Compound  Symmetry  Method  Remark  Magnetic moment per atom [μB per atom]
RhSr6  No. 62  r2SCAN+D3  the magnetic order is undecided  0.07
N2NaTa  No. 166  r2SCAN  -  0.00
IrInP6  Pn-3  r2SCAN  -  0.00
Ge2O6Ti  No. 136  r2SCAN  -  0.00
Ag3Ir4O14  No. 166  r2SCAN  -  0.00
Cu2HgSeSiTe3  No. 8  r2SCAN+rVV10  -  0.00
AlSSi2  No. 166  HSE06  -  0.00
Rb7TlCrMo7Sb8O48  Cm  r2SCAN  -  0.00
Ge4K2Ni4Sr  No. 139  r2SCAN+rVV10  -  0.00
Ga12SbAs2P9  P31m  r2SCAN+rVV10  -  0.00
Ag3AsS3  No. 198  r2SCAN  -  0.00
Cs2F6KLa  No. 14  r2SCAN  -  0.00
Fe4GeBAs  P4/mbm  r2SCAN  -  1.35
CaLaSb2  No. 166  r2SCAN  -  0.00
Ge3Ra  No. 194  r2SCAN+rVV10  -  0.00
AlAs4B2FeO16  No. 82  r2SCAN+U  the magnetic order is undecided  0.21
Cu6MnTa  No. 225  r2SCAN  -  0.29
YThBe2Si2  P-3m1  r2SCAN  -  0.00
Bi7IrK8Mg8  No. 99  r2SCAN+rVV10  -  0.00
Bi3Ga5O12  No. 230  r2SCAN+rVV10  -  0.00
Zn2Ta2NF11  I4/mmm  HSE06  -  0.00
C6Hf5Sc  No. 12  r2SCAN  -  0.00
GeK8S16Zn11  No. 5  r2SCAN  -  0.00
In3AsP2  Cc  r2SCAN+rVV10  -  0.00
Bi6O8S  No. 148  r2SCAN  -  0.00
GaGe2Ir2  No. 116  r2SCAN  -  0.00
MgTe5Zn4  No. 82  r2SCAN+rVV10  -  0.00
CoFe2Mn  No. 139  r2SCAN  -  0.69
CsGa2RuO6  Cmcm  r2SCAN+rVV10  -  0.00
O5Sr6  No. 2  r2SCAN+rVV10  -  0.00
B3N3Na2Se4Sn3  No. 150  r2SCAN+rVV10  -  0.00
As8Sr3Te3  No. 12  r2SCAN+rVV10  -  0.00